Calculations on tetragonal Nb6AlPb in No. 129 with r²SCAN yield a ΔEf of -0.04 eV per atom.
With vdW-DF-cx, we obtain for monoclinic CsSi3BP4 in No. 11 a ΔEf of -0.26 eV per atom.